According to r2SCAN+rVV10//rev-vdW-DF2, CO2 dissociation to CO + O on Rh(111) with 9.9 preadsorbed CO per nm² (simulation cell of 1.01 nm² in the surface plane) (remark: not checked against measurements; the slab's lower magnetic state isn't used) has a Δ_rE for separately adsorbed species of 0.13 eV.